[r2SCAN+rVV10] a-InGaZnO₄ surface, OH coverage 6.9 nm⁻², etch step HBr(g) → Br (on 1 Ga) + H (on 1 O) (HBr splitting its H-Br bond, starting over Zn and O), 1.16 nm² supercell (remark: not checked against measurements; one patch of a glass that a learned potential made; the surface is metastable, as it has a lower form): energy of the product relative to the separated reactants = -1.29 eV